1. filled skutterudite Co₄SnSb₁₂: r2SCAN (remark: has imaginary modes) maximum imaginary frequency in the phonon spectrum (given as negative) -36 cm⁻¹, maximum phonon frequency 252 cm⁻¹
2. BaCuRuO₅ (P1̄, triclinic): r2SCAN (remark: has imaginary modes) maximum imaginary frequency in the phonon spectrum (given as negative) -40 cm⁻¹
3. Ca₂VN₃ (Cmc2₁, orthorhombic): r2SCAN (remark: has imaginary modes) maximum imaginary frequency in the phonon spectrum (given as negative) -51 cm⁻¹, maximum phonon frequency 887 cm⁻¹, highest Γ-point LO phonon wavenumber 887 cm⁻¹
4. Sr2NiIrO6 (P1): r2SCAN+U (remark: has imaginary modes) maximum imaginary frequency in the phonon spectrum (given as negative) -48 cm⁻¹, maximum phonon frequency 761 cm⁻¹